hexagonal rhenium (Re) (P6₃/mmc, hexagonal), interstitial carbon (Cᵢ) diffusion, highest-energy TS for 3D migration, C neighbors: 4 Re by r²SCAN => shortest C-Re distance 1.87 Å, distance of C from the nearest ideal Re site 1.45 Å, length of C's hop 1.37 Å